Computed values

an isolated slab with 8 metal-atom layers built from bulk ferroelectric Pca21 ZrO₂ in the (011) orientation (biaxially strained by -1.5%, positive and negative faces capped with OH⁻ and H⁺ respectively, 1 of each per 37 Å² cell, polar axis [001]) was studied in r2SCAN+rVV10 (remark: not checked against measurements; the bare film is only metastable; sensitive to the arrangement of H), where its ionization energy shift with respect to the bare film (referenced to the bulk band edge, average of both faces) equals 0.20 eV.